{"formula": "amorphous In-Ga oxide (In:Ga = 1:1)", "case": "O atom (bonded to 1 In and 2 Ga; 3.93 Å from the defect) at an O vacancy holding one H (charge +1; as H on metal; the missing O was bonded to 1 In and 2 Ga; nearest metals Ga at 1.9 Å, In at 2.2 Å, Ga at 2.4 Å, Ga at 2.9 Å and Ga at 3.5 Å)", "xc": "LAK on r2SCAN geometries", "remark": "such values missed their lab check; a learned potential made the glass", "nuclear quadrupole coupling constant C_Q of ¹⁷O [MHz]": 5.32}
{"formula": "amorphous multicomponent oxide with In, Ga and Zn cations in a mole ratio of 1:1:2", "case": "O atom (bonded to 2 In and 2 Zn; 3.96 Å from the defect) at an O vacancy (charge +2; the missing O was bonded to 1 Ga and 2 Zn; nearest metals Zn at 2.4 Å, Zn at 2.5 Å, Ga at 3.0 Å, Zn at 3.1 Å and Ga at 3.3 Å)", "xc": "r2SCAN", "remark": "such values missed their lab check; a learned potential made the glass", "nuclear quadrupole coupling constant C_Q of ¹⁷O [MHz]": -3.14, "EFG tensor asymmetry": 0.50}
{"formula": "non-crystalline In-Zn oxide of metal composition In:Zn = 1:5", "case": "O atom (bonded to 1 In and 3 Zn; 2.78 Å from the defect) at interstitial H (charge -1; as a hydroxyl; nearest metals Zn at 2.5 Å, Zn at 2.5 Å, Zn at 2.6 Å, Zn at 2.7 Å and In at 2.9 Å)", "xc": "HSE06 on r2SCAN geometries", "remark": "such values missed their lab check; a learned potential made the glass; it may ionize in a larger cell; metals trap two of the electrons, and in HSE06 such forms are almost never as stable as charge +1; includes a lasting rearrangement of the glass", "nuclear quadrupole coupling constant C_Q of ¹⁷O [MHz]": 1.82}
{"formula": "amorphous multicomponent oxide with In, Ga and Zn cations in a mole ratio of 10:1:1", "case": "O atom (bonded to 1 In and 2 Ga; 3.81 Å from the defect) at an O vacancy with one H 2.3 Å away (charge -1; as H on metal; the missing O was bonded to 3 In; the metals nearest to the vacant site are In at 1.5 Å, In at 1.9 Å, In at 2.3 Å, In at 3.1 Å and In at 3.5 Å)", "xc": "HSE06 on r2SCAN geometries", "remark": "such values missed their lab check; a learned potential made the glass; it may ionize in a larger cell; metals trap two of the electrons, and in HSE06 such forms are almost never as stable as charge +1", "nuclear quadrupole coupling constant C_Q of ¹⁷O [MHz]": 5.54}
{"formula": "amorphous In-Zn oxide (In:Zn = 2:1)", "case": "O atom (bonded to 3 In and 1 Zn; 3.81 Å from the defect) at two interstitial H from a split H2 (charge 0; as one H on metal and a hydroxyl; the metals nearest to either H are Zn at 1.6 Å, Zn at 1.7 Å, In at 2.6 Å, Zn at 2.6 Å and In at 2.6 Å)", "xc": "r2SCAN", "remark": "such values missed their lab check; a learned potential made the glass", "nuclear quadrupole coupling constant C_Q of ¹⁷O [MHz]": -2.71, "EFG tensor asymmetry": 0.40}
{"formula": "amorphous multicomponent oxide with In, Ga and Zn cations in a mole ratio of 1:4:1", "case": "O atom (bonded to 1 In and 3 Ga; 2.77 Å from the defect) at an O vacancy holding two H (charge 0; as two H on metals; the missing O was bonded to 3 Ga and 1 Zn; nearest metals Ga at 1.7 Å, Ga at 2.0 Å, Ga at 2.4 Å, Zn at 2.7 Å and Ga at 3.5 Å)", "xc": "r2SCAN", "remark": "such values missed their lab check; a learned potential made the glass", "nuclear quadrupole coupling constant C_Q of ¹⁷O [MHz]": 3.38, "EFG tensor asymmetry": 0.69}
{"formula": "amorphous multicomponent oxide with In, Ga and Zn cations in a mole ratio of 2:3:1", "case": "O atom (bonded to 1 In and 2 Zn; 3.09 Å from the defect) at an O vacancy (charge +2; the missing O was bonded to 2 In and 2 Ga; nearest metals Ga at 2.4 Å, In at 2.5 Å, Ga at 2.6 Å, In at 2.9 Å and In at 3.6 Å)", "xc": "HSE06 on r2SCAN geometries", "remark": "such values missed their lab check; a learned potential made the glass", "nuclear quadrupole coupling constant C_Q of ¹⁷O [MHz]": -5.12}
{"formula": "amorphous In-Ga-Zn oxide (In:Ga:Zn = 3:1:1)", "case": "O atom (bonded to 3 In and 1 Zn; 2.71 Å from the defect) at an O vacancy holding one H (charge -1; as H on metal; the missing O was bonded to 2 In, 1 Ga and 1 Zn; nearest metals Zn at 2.0 Å, Ga at 2.1 Å, In at 2.3 Å, In at 2.5 Å and In at 3.2 Å)", "xc": "HSE06 on r2SCAN geometries", "remark": "such values missed their lab check; a learned potential made the glass; it may ionize in a larger cell; metals trap two of the electrons, and in HSE06 such forms are almost never as stable as charge +1", "nuclear quadrupole coupling constant C_Q of ¹⁷O [MHz]": 3.16}
{"formula": "amorphous-phase Ga2O3", "case": "O atom (bonded to 3 Ga; 2.85 Å from the defect) at interstitial H (charge +1; as a hydroxyl; nearest metals Ga at 2.3 Å, Ga at 2.3 Å, Ga at 2.5 Å, Ga at 2.5 Å and Ga at 3.1 Å)", "xc": "r2SCAN", "remark": "such values missed their lab check; a learned potential made the glass", "nuclear quadrupole coupling constant C_Q of ¹⁷O [MHz]": -4.22, "EFG tensor asymmetry": 0.86}
{"formula": "non-crystalline Ga-Zn oxide of metal composition Ga:Zn = 1:1", "case": "O atom (bonded to 1 Ga and 2 Zn at 1.82 to 1.94 Å) (the higher in coupling of 2 such), defect-free, melt-quenched sample 5", "xc": "LAK on r2SCAN geometries", "remark": "such values missed their lab check; a learned potential made the glass", "nuclear quadrupole coupling constant C_Q of ¹⁷O [MHz]": 4.98}
{"formula": "non-crystalline In-Zn oxide of metal composition In:Zn = 1:2", "case": "O atom (bonded to 1 In and 3 Zn; to 2 In and 2 Zn without the defect; 2.00 Å from the defect) at an O vacancy (charge +2; the missing O was bonded to 5 Zn; nearest metals Zn at 2.0 Å, Zn at 2.1 Å, Zn at 2.1 Å, Zn at 2.5 Å and Zn at 2.5 Å)", "xc": "r2SCAN", "remark": "such values missed their lab check; a learned potential made the glass; includes a lasting rearrangement of the glass; the sign means little, as η is near 1", "nuclear quadrupole coupling constant C_Q of ¹⁷O [MHz]": -2.29, "EFG tensor asymmetry": 0.95}
{"formula": "amorphous Ga-Zn oxide (Ga:Zn = 2:1)", "case": "O atom (bonded to 2 Ga and 1 Zn; 3.38 Å from the defect) at interstitial H (charge -1; as a hydroxyl; nearest metals Zn at 2.3 Å, Ga at 2.4 Å, Zn at 2.9 Å, Ga at 2.9 Å and Ga at 3.1 Å)", "xc": "r2SCAN", "remark": "such values missed their lab check; a learned potential made the glass; metals trap two of the electrons; includes a lasting rearrangement of the glass", "nuclear quadrupole coupling constant C_Q of ¹⁷O [MHz]": 5.29, "EFG tensor asymmetry": 0.80}
{"formula": "non-crystalline In-Ga oxide of metal composition In:Ga = 2:1", "case": "O atom (bonded to 1 In and 2 Ga at 1.86 to 2.22 Å), defect-free, melt-quenched sample 8", "xc": "LAK on r2SCAN geometries", "remark": "such values missed their lab check; a learned potential made the glass", "nuclear quadrupole coupling constant C_Q of ¹⁷O [MHz]": 4.54}
{"formula": "amorphous InGaZnO4 of low density (4.75 g/cm³)", "case": "O atom (bonded to 1 In and 3 Zn; 3.15 Å from the defect) at two interstitial H from a split H2 (charge 0; as one H on metal and a hydroxyl; the metals nearest to either H are Zn at 1.9 Å, In at 1.9 Å, Ga at 2.4 Å, In at 2.5 Å and Zn at 3.2 Å)", "xc": "LAK on r2SCAN geometries", "remark": "such values missed their lab check; a learned potential made the glass", "nuclear quadrupole coupling constant C_Q of ¹⁷O [MHz]": 1.54}
{"formula": "non-crystalline In-Zn oxide of metal composition In:Zn = 1:1", "case": "O atom (bonded to 2 In and 1 Zn; 3.48 Å from the defect) at an O vacancy (charge 0; the missing O was bonded to 1 In and 3 Zn; nearest metals In at 1.5 Å, Zn at 1.9 Å, Zn at 2.2 Å, Zn at 2.9 Å and Zn at 3.3 Å)", "xc": "r2SCAN", "remark": "such values missed their lab check; a learned potential made the glass", "nuclear quadrupole coupling constant C_Q of ¹⁷O [MHz]": 5.09, "EFG tensor asymmetry": 0.30}
{"formula": "amorphous multicomponent oxide with In, Ga and Zn cations in a mole ratio of 1:2:1", "case": "O atom (bonded to 3 Ga and 1 Zn; to 2 Ga and 1 Zn without the defect; 3.84 Å from the defect) at interstitial H (charge +1; as a hydroxyl; nearest metals Ga at 2.5 Å, Ga at 2.5 Å, Zn at 2.9 Å, In at 3.0 Å and In at 4.0 Å)", "xc": "LAK on r2SCAN geometries", "remark": "such values missed their lab check; a learned potential made the glass; includes a lasting rearrangement of the glass", "nuclear quadrupole coupling constant C_Q of ¹⁷O [MHz]": 5.30}
{"formula": "amorphous In-Ga-Zn oxide (In:Ga:Zn = 3:2:1)", "case": "O atom (bonded to 4 In; 2.55 Å from the defect) at interstitial H (charge -1; as a hydroxyl; nearest metals Ga at 2.5 Å, In at 2.7 Å, In at 2.9 Å, In at 2.9 Å and In at 3.0 Å)", "xc": "HSE06 on r2SCAN geometries", "remark": "such values missed their lab check; a learned potential made the glass; it may ionize in a larger cell; metals trap two of the electrons, and in HSE06 such forms are almost never as stable as charge +1; includes a lasting rearrangement of the glass", "nuclear quadrupole coupling constant C_Q of ¹⁷O [MHz]": -3.19}
{"formula": "non-crystalline Ga-Zn oxide of metal composition Ga:Zn = 1:5", "case": "O atom (bonded to 4 Zn at 1.94 to 2.16 Å), defect-free, melt-quenched sample 6", "xc": "r2SCAN with semicore states", "remark": "such values missed their lab check; a learned potential made the glass", "nuclear quadrupole coupling constant C_Q of ¹⁷O [MHz]": 3.60}
{"formula": "non-crystalline Ga-Zn oxide of metal composition Ga:Zn = 5:1", "case": "O atom (bonded to 3 Ga; 3.19 Å from the defect) at an O vacancy (charge +2; the missing O was bonded to 3 Ga; nearest metals Ga at 1.9 Å, Ga at 2.6 Å, Ga at 2.8 Å, Ga at 3.0 Å and Ga at 3.0 Å)", "xc": "HSE06 on r2SCAN geometries", "remark": "such values missed their lab check; a learned potential made the glass; includes a lasting rearrangement of the glass", "nuclear quadrupole coupling constant C_Q of ¹⁷O [MHz]": 5.20}
{"formula": "non-crystalline In-Ga oxide of metal composition In:Ga = 1:5", "case": "O atom (bonded to 1 In and 2 Ga; 2.48 Å from the defect) at interstitial H (charge -1; as a hydroxyl; nearest metals Ga at 2.3 Å, Ga at 2.5 Å, Ga at 2.6 Å, Ga at 2.7 Å and Ga at 2.7 Å)", "xc": "LAK on r2SCAN geometries", "remark": "such values missed their lab check; a learned potential made the glass; metals trap two of the electrons, and in HSE06 such forms are almost never as stable as charge +1; includes a lasting rearrangement of the glass", "nuclear quadrupole coupling constant C_Q of ¹⁷O [MHz]": 5.43}
{"formula": "amorphous multicomponent oxide with In, Ga and Zn cations in a mole ratio of 2:1:3", "case": "O atom (bonded to 1 Ga and 3 Zn at 1.87 to 2.13 Å), defect-free, melt-quenched sample 5", "xc": "r2SCAN with semicore states", "remark": "such values missed their lab check; a learned potential made the glass", "nuclear quadrupole coupling constant C_Q of ¹⁷O [MHz]": -3.09}
{"formula": "amorphous multicomponent oxide with In, Ga and Zn cations in a mole ratio of 4:1:1", "case": "O atom (bonded to 1 In, 1 Ga and 2 Zn; 3.59 Å from the defect) at interstitial H (charge -1; as a hydroxyl; nearest metals Zn at 2.4 Å, In at 2.7 Å, In at 3.1 Å, Ga at 3.1 Å and Ga at 3.2 Å)", "xc": "LAK on r2SCAN geometries", "remark": "such values missed their lab check; a learned potential made the glass; it may ionize in a larger cell; metals trap two of the electrons, and in HSE06 such forms are almost never as stable as charge +1; includes a lasting rearrangement of the glass; the sign means little, as η is near 1", "nuclear quadrupole coupling constant C_Q of ¹⁷O [MHz]": -2.58}
{"formula": "amorphous multicomponent oxide with In, Ga and Zn cations in a mole ratio of 5:1:6", "case": "O atom (bonded to 1 In and 3 Zn; 2.89 Å from the defect) at an O vacancy holding one H (charge +1; as H on metal; the missing O was bonded to 2 In and 2 Zn; nearest metals Zn at 1.7 Å, In at 2.0 Å, In at 2.6 Å, Zn at 2.8 Å and Zn at 3.0 Å)", "xc": "HSE06 on r2SCAN geometries", "remark": "such values missed their lab check; a learned potential made the glass", "nuclear quadrupole coupling constant C_Q of ¹⁷O [MHz]": 2.87}
{"formula": "amorphous multicomponent oxide with In, Ga and Zn cations in a mole ratio of 1:3:6", "case": "O atom (neighbours Ga at 1.87 Å (which has 5 O), Zn at 1.87 Å (4 O), Zn at 2.00 Å (5 O); 3.89 Å from the defect) at an O vacancy holding one H (charge -1; as H on metal; the missing O was bonded to 1 In, 1 Ga and 2 Zn; nearest metals Zn at 1.5 Å, Ga at 1.7 Å, Zn at 2.0 Å, In at 2.6 Å and Ga at 3.5 Å)", "xc": "HSE06 on r2SCAN geometries", "remark": "such values missed their lab check; a learned potential made the glass; metals trap two of the electrons, and in HSE06 such forms are almost never as stable as charge +1", "nuclear quadrupole coupling constant C_Q of ¹⁷O [MHz]": 5.94, "EFG tensor asymmetry": 0.47}
{"formula": "amorphous multicomponent oxide with In, Ga and Zn cations in a mole ratio of 2:1:2", "case": "O atom (bonded to 3 In and 1 Zn at 2.02 to 2.31 Å), defect-free, melt-quenched sample 6", "xc": "r2SCAN with semicore states", "remark": "such values missed their lab check; a learned potential made the glass", "nuclear quadrupole coupling constant C_Q of ¹⁷O [MHz]": -2.43}
{"formula": "non-crystalline In-Zn oxide of metal composition In:Zn = 5:1", "case": "O atom (bonded to 4 In; to 3 In without the defect; 2.71 Å from the defect) at an O vacancy holding two H (charge 0; as two H on metals; the missing O was bonded to 3 In; nearest metals In at 2.0 Å, In at 2.1 Å, In at 2.2 Å, In at 3.3 Å and Zn at 3.3 Å)", "xc": "r2SCAN", "remark": "such values missed their lab check; a learned potential made the glass", "nuclear quadrupole coupling constant C_Q of ¹⁷O [MHz]": -1.43, "EFG tensor asymmetry": 0.73}
{"formula": "amorphous Ga-Zn oxide (Ga:Zn = 1:2)", "case": "O atom (bonded to 1 Ga and 3 Zn; 3.94 Å from the defect) at interstitial H (charge -1; as a hydroxyl; nearest metals Ga at 2.3 Å, Ga at 2.5 Å, Ga at 2.5 Å, Zn at 3.0 Å and Zn at 3.5 Å)", "xc": "HSE06 on r2SCAN geometries", "remark": "such values missed their lab check; a learned potential made the glass; metals trap two of the electrons, and in HSE06 such forms are almost never as stable as charge +1", "nuclear quadrupole coupling constant C_Q of ¹⁷O [MHz]": -2.82}
{"formula": "amorphous-phase In2O3", "case": "O atom (bonded to 3 In; 2.95 Å from the defect) at interstitial H (charge -1; as a hydroxyl; nearest metals In at 2.5 Å, In at 2.6 Å, In at 2.8 Å, In at 2.9 Å and In at 3.0 Å)", "xc": "LAK on r2SCAN geometries", "remark": "such values missed their lab check; a learned potential made the glass; it may ionize in a larger cell; metals trap two of the electrons, and in HSE06 such forms are almost never as stable as charge +1; includes a lasting rearrangement of the glass; the sign means little, as η is near 1", "nuclear quadrupole coupling constant C_Q of ¹⁷O [MHz]": 3.25}